crystal	system	functional	remark	result	lab value
tetragonal YSi2(001) on top of rhombohedral BaTiO3(11-20)	-	r2SCAN+rVV10 with HSE06 band edges	this method failed a lab check: a barrier's change between two metals on one substrate	Schottky barrier height for electrons 0.21 eV; Schottky barrier height for holes 3.45 eV	-
P-3m1 CaMg2N2(10-11) on R-3m SrCN2(11-20)	-	r2SCAN+rVV10	-	work of separation 0.87 J m⁻²; d_min (film–substrate) 2.17 Å; interfacial dipole energy 0.51 eV	-
P3121 Te(10-10) on Fddd Sc2S3(001)	-	r2SCAN+rVV10	-	work of separation 0.36 J m⁻²; d_min (film–substrate) 3.07 Å; interfacial dipole energy -0.39 eV	-
Si(001)/SiO2 interface with a dimer and interstitial Cl	sheet concentration of 1.69×10¹⁴ atoms/cm²	HSE06	energies inside the insulator are largely the cost of charging the slab; a lone dopant may differ; an idealized interface; this method failed its lab check	ΔE (main interface site → interstitial site in Si interior) 2.79 eV; energy change on moving from the main interface site to an interstitial site in the interface 0.00 eV; interfacial substitutional (O site) energy offset from the main interface site -0.15 eV	-
largely disordered PbZn on amorphous Al2O3	-	r2SCAN	a learned potential made the glass	metal work function after separation from the dielectric 3.943 eV; unrelaxed W_ad 0.524 J m⁻²	-
C2/m CuAl(10-1) on R-3m RbTmO2(10-14)	-	r2SCAN+rVV10	this method failed a lab check: work of separation	work of separation 1.13 J m⁻²	-
rhombohedral MgCO3(10-14) on top of rhombohedral AlF3(10-14)	-	r2SCAN+rVV10	-	work of separation 1.82 J m⁻²; d_min (film–substrate) 1.94 Å; interfacial dipole energy -3.49 eV	-
Nb(110)/ZrO2(001) (baddeleyite structure) stack	-	r2SCAN+rVV10	this method failed a lab check: a work of adhesion's change between two substrates	work of separation 2.42 J m⁻²; work of adhesion (capped at twice the metal surface energy) 2.42 J m⁻²; equilibrium wetting angle θ_eq 91 degrees	-
MgCu2-type YNi2(100) on top of tetragonal TlInSe2(110)	-	r2SCAN+rVV10 with HSE06 band edges	this method failed a lab check: a barrier's change between two metals on one substrate	Schottky barrier height for holes 0.98 eV	-
orthorhombic V3B4(001) on top of rhombohedral BiAlO3(11-20)	-	r2SCAN+rVV10	-	d_min (film–substrate) 1.83 Å	-
Sr0.5Ca0.5Zr0.5Sn0.5O3/KNbO3 on Ba0.5Ca0.5SnO3(001)	-	a dielectric-dependent hybrid + spin-orbit coupling	-	valence-band edge of Sr0.5Ca0.5Zr0.5Sn0.5O3 above that of KNbO3 -0.808 eV; computed band gap of Sr0.5Ca0.5Zr0.5Sn0.5O3 6.589 eV; computed band gap of KNbO3 2.803 eV	-
Sc(0001) on Zr-ended ZrB2(0001) (aluminium diboride structure)	-	r2SCAN+rVV10	-	work of separation 3.42 J m⁻²; work of adhesion (capped at twice the metal surface energy) 3.00 J m⁻²; equilibrium wetting angle θ_eq 0 degrees; separation between the metal and substrate slabs 2.83 Å	-
chalcopyrite CuInTe2(001) with a chalcopyrite-type ZnSnSb2(100) overlayer, fit 2	-	r2SCAN+rVV10 with dielectric-dependent hybrid r2SCAN band edges	not checked against measurements	valence-band edge of ZnSnSb2 above that of CuInTe2 0.11 eV; conduction-band edge of ZnSnSb2 above that of CuInTe2 -0.35 eV	-
CrB-type TaB(111) on top of hexagonal Zr(0001)	-	r2SCAN+rVV10	-	work of separation 4.58 J m⁻²; d_min (film–substrate) 2.38 Å; contact potential V_c 0.10 eV	-
Pmc21 ScAlN2(100) [wurtzite (11-20)] on P-4m2 CdZnTe2(100) [zincblende (110)]	-	r2SCAN+rVV10 with HSE06 band edges	-	valence-band edge of ScAlN2 above that of CdZnTe2 -0.63 eV; conduction-band edge of ScAlN2 above that of CdZnTe2 2.05 eV	-
CuZn(110) on Pd2Si(11−21) (Fe2P structure)	-	r2SCAN+rVV10	-	work of separation 2.97 J m⁻²; work of adhesion (capped at twice the metal surface energy) 2.97 J m⁻²; equilibrium wetting angle θ_eq 33 degrees; separation between the metal and substrate slabs 1.80 Å	-
AuZn on c-BN(110)	-	r2SCAN	-	interfacial energy 3.64 J m⁻²	-
Al3Sc(111) on MgF2(110) (rutile structure)	-	r2SCAN+rVV10	this method failed a lab check: a work of adhesion's change between two substrates	work of separation 0.52 J m⁻²; work of adhesion (capped at twice the metal surface energy) 0.52 J m⁻²; equilibrium wetting angle θ_eq 131 degrees	-
hexagonal WB2(10-12) on top of B1 MgO(100)	-	r2SCAN+rVV10	this method failed a lab check: work of separation	work of separation 1.27 J m⁻²	-
monoclinic CuAl(11-2) on top of tetragonal WSi2(101)	-	r2SCAN+rVV10	-	work of separation 2.78 J m⁻²; d_min (film–substrate) 2.30 Å; contact potential V_c -0.76 eV	-
AlSb(001) covered by IrGa	-	r2SCAN	-	interfacial energy 0.23 J m⁻²	-
Mn3Hf gate on amorphous ZrO2	-	r2SCAN	a learned potential made the glass	metal work function after separation from the dielectric 3.752 eV; unrelaxed W_ad 3.538 J m⁻²	-
cubic BeS(110) with a tetragonal RbAlF4(001) overlayer	-	r2SCAN+rVV10 with HSE06 band edges	-	valence-band edge of RbAlF4 above that of BeS -0.53 eV; conduction-band edge of RbAlF4 above that of BeS 5.05 eV	-
monoclinic Nb2Se3(10-1) on top of monoclinic Ta2O5(111)	-	r2SCAN+rVV10	this method failed a lab check: work of separation	work of separation 0.49 J m⁻²	-
monoclinic Co2Al9(001) on top of h-YInO3(10-10)	-	r2SCAN+rVV10 with HSE06 band edges	this method failed a lab check: a barrier's change between two metals on one substrate	Schottky barrier height for electrons -0.08 eV; Schottky barrier height for holes 3.65 eV	-
Fm-3m Au(111) on P63/mmc BN(0001)	-	r2SCAN+rVV10 with HSE06 band edges	this method failed a lab check: a barrier's change between two metals on one substrate	Schottky barrier height for electrons 3.47 eV; Schottky barrier height for holes 2.05 eV	Au on BN: Schottky barrier for holes = 3.1 eV (300 K, chemically prepared surface, C-V)
VP on AlGaN2(10-10)	-	r2SCAN with HSE06 band edges	this method failed its lab check	Schottky barrier height for electrons 1.40 eV; Schottky barrier height for holes 2.78 eV	-
P63/mmc Hf(0001) on Pnma Sb2S3(100)	-	r2SCAN+rVV10 with HSE06 band edges	this method failed a lab check: a barrier's change between two metals on one substrate	Schottky barrier height for electrons 0.59 eV; Schottky barrier height for holes 1.20 eV	-
Pnma Co2Si(100) on Fd-3m C(100)	-	r2SCAN+rVV10	-	d_min (film–substrate) 1.89 Å; interfacial dipole energy -1.36 eV	-
PtSSe on Mo0.25W0.75Se2	-	r2SCAN+rVV10	-	interface binding energy 16.00 meV Å⁻²; separation between the two sheets 3.551 Å; interface dipole potential step 0.046 eV	-
cubic ZrO2(111) (distorted by relaxation) on top of hexagonal WN(0001)	-	r2SCAN+rVV10	this method missed its lab check	out-of-plane high-frequency dielectric constant of the film 5.19	-
InAlAs2(110) covered by Ta2AlC	-	r2SCAN with HSE06 band edges	this method failed its lab check	Schottky barrier height for electrons 0.09 eV; Schottky barrier height for holes 1.27 eV	-